HSE06 predicts that C on B's site next to C on B's site in BN in F-43m (charge +1, spin 1/2, about Cs symmetry, nucleus: B with 4 N at 1.54 to 1.60 Å, 2.55 Å from the atom with the most spin, mean of 2 alike) (remark: in a test radical the isotropic part was over 25% off the all-electron value) has an isotropic ¹¹B hyperfine coupling a of 5.12 MHz and an axial ¹¹B hyperfine coupling b (A∥ = a + 2b) of 1.21 MHz.